DFT results

formula, symmetry, case, theory, remark, E_f [eV]
InGa5P3Sb3, P1, "neutral Sb-on-Ga antisite (site 5 of 5), 24-atom cell, from the pure elements", MACE-MPA-0 (machine-learned potential), -, 1.3
Ga2Ag3Sr, P6/mmm, "neutral V_Sr center, 36-site supercell, all Δμ = 0 relative to the elemental phases", WC, doubtful: it includes the strain energy of another functional's geometry, 2.7
Sc8Si3Te4Se, R-3m, "neutral Sc vacancy (next to 1 Se, 2 Si and 3 Te), 32-atom cell, from the pure elements", r2SCAN+SOC, doubtful: it includes the strain energy of another functional's geometry, 2.9
Ga2Ir4ScMg, P4/mmm, "neutral Ga_Mg center, 32-site supercell, all Δμ = 0 relative to the elemental phases", r2SCAN, -, -0.3
TiZrGe2O8, Cm, "neutral H_i center, 36-site supercell, all Δμ = 0 relative to the elemental phases", HSE06, -, 0.4
Ag2Au5, P-1, "neutral V_Au center (next to 3 Ag and 9 Au), supercell of 28 atoms, under silver-rich conditions", r2SCAN+D3(BJ)-ATM, doubtful: it includes the strain energy of another functional's geometry, 0.7
PdPtHfSc, F-43m, "neutral Sc_Hf center, 32-site supercell, all Δμ = 0 relative to the elemental phases", r2SCAN-L, doubtful: it includes the strain energy of another functional's geometry, -0.7
Zn2Cd5Se3Te4, R3m, "neutral V_Cd center (site 1 of 5), 42-site supercell, all Δμ = 0 relative to the elemental phases", N12, doubtful: it includes the strain energy of another functional's geometry, 3.2
BiSb5Se6Te3, P1, "neutral Sb_Te center (next to 2 Bi and 4 Sb), 30-site supercell, all Δμ = 0 relative to the elemental phases", PET-OMAD-S+D3(BJ) (machine-learned potential), -, 0.7
Ti2FeIr2PdAl2, P-4m2, "neutral Fe-on-Al antisite, 32-atom cell, from the pure elements", r2SCAN, -, 1.7
MgTa3Fe8, Cm, "neutral O interstitial, 36-atom cell, from the pure elements", r2SCAN+rVV10, doubtful: it includes the strain energy of another functional's geometry, -1.5
TaTiVO6, P42nm, "neutral O_i center, 36-site supercell, all Δμ = 0 relative to the elemental phases", r2SCAN+D3(BJ), -, 1.2
GaPt3La2Si4, P-4m2, "neutral V_Si center (site 1 of 3), 30-site supercell, all Δμ = 0 relative to the elemental phases", r2SCAN, -, 1.9
Al6GaAg2, C2/m, "neutral Ga_Al center (next to 4 Ag, 7 Al and 1 Ga), 27-site supercell, all Δμ = 0 relative to the elemental phases", SevenNet-0 (machine-learned potential), -, 0.0
AuRhMg2, Fm-3m, "neutral Rh_Mg center, 32-site supercell, all Δμ = 0 relative to the elemental phases", PBEsol, -, 1.7
RuNb15, Pm-3m, "neutral V_Nb center (site 1 of 4), supercell of 32 atoms, under niobium-rich conditions", TM, doubtful: it includes the strain energy of another functional's geometry, 3.6
SnMoTi, I4/mmm, "neutral Mo_Ti center, 30-site supercell, all Δμ = 0 relative to the elemental phases", LDA, doubtful: it includes the strain energy of another functional's geometry, 1.0
lanthanum aluminum germanide, P-6m2, "neutral C_i center, 24-site supercell, all Δμ = 0 relative to the elemental phases", r2SCAN, doubtful: it includes the strain energy of another functional's geometry, 1.3
HfTa2MoC4, I-4m2, "neutral Mo vacancy, 32-atom cell, from the pure elements", rMS-RPBEl, doubtful: it includes the strain energy of another functional's geometry, 2.9
InBa2O3Br, P4/nmm, "neutral V_O center (next to 1 In), 28-site supercell, all Δμ = 0 relative to the elemental phases", HSE06, -, 4.3
PtSnVS6, Cm, "neutral vanadium self-interstitial, 27-site supercell, all Δμ = 0 relative to the elemental phases", PET-OMat-S (machine-learned potential), doubtful: it includes the strain energy of another functional's geometry, -1.4
Zr2NiAsP, P63/mmc, "neutral Ni-on-Zr antisite, 30-atom cell, from the pure elements", PBEsol, -, 3.2
Al3ZnSc3Ge2, P31m, "neutral Al_i center, 27-site supercell, all Δμ = 0 relative to the elemental phases", PBEsol, -, 3.6
BiYbBa2O6, R-3, "neutral V_O center, 30-site supercell, all Δμ = 0 relative to the elemental phases", r2SCAN, doubtful, 2.4
Al2Ga5As6Sb, R3m, "neutral V_Ga center (site 5 of 5), 42-site supercell, all Δμ = 0 relative to the elemental phases", PBEsol, doubtful: it relaxed to a cell whose proportions differ from the given one's by over 8%, 3.1
ZnHgC4N4S4, P1, "neutral C_N center, 28-site supercell, all Δμ = 0 relative to the elemental phases", r2SCAN, -, 3.3
Pd5Si, Cmcm, "neutral Pd vacancy (next to 10 Pd and 3 Si), 36-atom cell, Pd-rich", mBEEF, doubtful: it includes the strain energy of another functional's geometry, 1.6
Ga2In5As2Sb5, R3m, "neutral V_Sb center (site 2 of 5), 42-site supercell, all Δμ = 0 relative to the elemental phases", r2SCAN+D3(BJ)-ATM, doubtful: it includes the strain energy of another functional's geometry, 2.9
Al3Cu8Ru, P3m1, "neutral V_Al center (next to 13 Cu and 1 Ru), 48-site supercell, all Δμ = 0 relative to the elemental phases", rMS-RPBEl, doubtful: it includes the strain energy of another functional's geometry, 2.1
V4AuC2S, P-6m2, "neutral S-on-Au antisite, 32-atom cell, from the pure elements", r2SCAN, -, -0.5
Mg5AgSn4, P4/mmm, "neutral H interstitial, 40-atom cell, from the pure elements", PBEsol, -, 0.6
ZnCu5Pt2, Pbam, "neutral Zn_Pt center, 32-site supercell, all Δμ = 0 relative to the elemental phases", MACE-MPA-0 (machine-learned potential), -, 0.6